## cubic IrSc2 (space group No. 227), Ru substitutional on Ir, on 1 of 8 sublattice sites
DFT-PBEsol results
substitution energy: 1.09 eV

## orthorhombic CoLuH3 (100) (space group No. 63), 5.3 Å thick film
DFT-PBEsol results
workfunction: 3.49 eV

## cubic PdRuNb6 (space group No. 200)
PET-OMat-S (machine-learned potential) results
Poisson's ratio νH in the Hill approximation: 0.323
vL (polycrystal): 5.654 km/s
polycrystalline shear wave velocity: 2.894 km/s
elastic-constant Debye temperature TD: 372.3 K

## hexagonal GaNi2Ca (10-10) (space group No. 194), 10.6 Å thick film
MACE-MPA-0 (machine-learned potential) results
surface energy: 1.41 J m⁻²

## TiCu3S4 (space group I-42m), neutral S-on-Ti antisite, 32-atom cell, from the pure elements
DFT-HSE06 results
remark: doubtful: it includes the strain energy of another functional's geometry
defect formation energy: 5.34 eV

## orthorhombic CrLaS3 (space group No. 62)
r²SCAN+rVV10 results
highest spin magnetic moment among all atomic sites: 2.880 μB

## orthorhombic CdMgTe2 (110) (space group No. 26), 15.8 Å thick film
DFT-HSE06 results
E_vac − E_CBM: 3.53 eV

## Sr2ZnPAs (space group Cmc21)
DFT-r2SCAN results
polycrystalline shear wave velocity: 2.595 km/s
elastic-constant Debye temperature TD: 288.6 K

## RbLiCuAs (space group P21/m)
DFT-r2SCAN results
B0: 25 GPa

## Li5AgCu (space group Imm2)
vdW-DF-C09 results
DOS near EF (about ±0.4 eV): 0.354 states/eV per atom

## hexagonal TaScN2 (11-20) (space group No. 194), 4.6 Å thick film
DFT-r2SCAN results
workfunction: 3.51 eV

## Zr2MgTi5Ru4 (space group I4/mmm), middle pair
DFT-r2SCAN results
DOS near EF (about ±0.4 eV): 0.669 states/eV per atom
defect pairing energy (negative when pairing is favourable): -0.026 eV

## HfZr4Co5 (space group P4/mmm), Na substituting for Zr (site 1 of 2), 1 in 16
DFT-r2SCAN results
remark: doubtful
net spin magnetization integrated over the cell: 17.52 μB
highest spin magnetic moment among all atomic sites: 1.469 μB

## monoclinic Tl5Cl3Br2 (space group No. 12)
DFT-HSE06 results
computed Eg^dir: 3.167 eV

## monoclinic Ni2PtPdSi2 (space group No. 11)
MACE-MPA-0 (machine-learned potential) results
volume per atom: 12.8 Å3/atom

## hexagonal AlSc3N2 (space group No. 194), neutral Al vacancy, 48-atom simulation cell
r²SCAN+D3(BJ)-ATM results
DOS near EF (about ±0.4 eV): 0.337 states/eV per atom